First-principles data

Crystal, Symmetry, Case, Method, Volume [Å^3/atom]
CePt2Zn3, "P6/mmm, No. 191", under biaxial strain of -2% in the (0001) plane, MACE-MPA-0 (machine-learned potential), 17.4